DFT (PBEsol) gives rhombohedral potassium trifluorostannate(II) (KSnF3) [R3c] a largest harvesting figure e31,f²/ε of 12.5 GPa.